Compound, Symmetry, Case, Theory, Remark, Highest optical phonon frequency at Γ [cm^-1]
ZrTi₂CdIn₂ intermetallic, I4/mmm, cell parameters taken from ZrTi₂ZnIn₂, GGA-PBEsol, without LO-TO splitting, 269
cesium rubidium rhenium oxide (CsRb₂ReO₄), I4̄, -, r²SCAN, without LO-TO splitting, 856